First-principles data

I1 Mn1 O2 Sr1 in Cmcm, No. 63, absolute temperature 300 K; r²SCAN+U; lattice thermal conductivity κ_L in the a direction 3.1 W/m·K; κ_L,b 1.2 W/m·K; lattice thermal conductivity along the c axis 7.8 W/m·K
Ca1 O4 Rh2 in Pnma, No. 62, absolute temperature 300 K; DFT-r2SCAN; v_median of heat carriers along the axis of smallest κ 2.5 km/s; median lifetime of heat-carrying phonons along the direction of lowest thermal conductivity 10 ps
As3 Cd4 K1 in R-3m, No. 166, conduction electrons; r²SCAN with spin–orbit coupling (remark: The undoped crystal's own electrons and holes change the coefficient by 10 μV/K or more up to 10¹⁹ per cm³ at 300 K, up to 10¹⁹ at 600 K and up to 10¹⁹ at 900 K, and the second set's often at heavier doping and lower temperature too. Those values hang on the gap, and on giving electrons and holes the same relaxation time. r2SCAN usually makes a gap too narrow); maximum S²σ/τ at 600 K for abs(S) ≥ 100 μV/K 5.4 ×10¹⁰ W/(m K² s)
tetragonal SrZrO3; DFT-r2SCAN; average ion-clamped dielectric constant 4.25